Simulation summary

AgAl₄ (R3̄m), -2.4% uniaxial strain along [1-100] | r²SCAN+SOC | density of states within about 0.2 eV of the Fermi energy: 0.286 states/eV per atom
TaMo₇ (Immm) | PBEsol | lowest q = 0 optical phonon frequency ν_opt (minus sign if imaginary): 103.2 cm^-1
Zr₂Ta₂C₃ (C2/m) | PBEsol | atomic volume: 13.2 Å3/atom
Zr₃In (P6₃/mmc) | r2SCAN | calculated density: 7.177 g cm⁻³ | mean nearest-neighbour (NN) spacing: 3.125 Å | a-axis length: 6.317 Å | c: 5.202 Å | average Zr-site bond length (12 nearest neighbors): 3.170 Å
C₄H₁₂AuN₂O₆ (C2/c), on the lattice of C4H12CuN2O6 | HSEsol | theoretical band gap Eg: 0.00 eV
TlInMnSnI6 (R3) | PET-OMat-S (machine-learned potential) | ΔEf: -0.62 eV per atom
monoclinic LaTaO₄ | r2SCAN (remark: doubtful: it includes the strain energy of another functional's geometry) | energy relative to the Pbca phase: -11.80 meV atom⁻¹
Ca₃Ni₈Cd (R3m), at 5 GPa | r2SCAN | density of states within about 0.4 eV of the Fermi energy: 0.825 states/eV per atom
MgNi₂Te₃ (P6₃22), +1.6% biaxial strain in the (0001) plane | HISS | atomic volume: 20.7 Å3/atom
La2Pd4Sn3Si (P-4m2) | HSE06 | lowest q = 0 optical phonon frequency ν_opt (minus sign if imaginary): 43.02 cm^-1
Pb₂Mg₅S₄Se₃ (R3m) | HSEsol | theoretical band gap Eg: 1.30 eV
ZrTaNbReS₈ (Cm) | rev-vdW-DF2 | atomic volume: 19.4 Å3/atom